Calculated properties

When Rb3ScOF4 (space group Immm) is calculated with r²SCAN, the formation energy is -3.25 eV atom⁻¹.

In experiments on MnB (orthorhombic, Pnma), the formation enthalpy is -75.3 kJ/mol (298.15 K). When manganese monoboride (space group Cmcm) is calculated with r²SCAN, the formation energy is -0.46 eV atom⁻¹.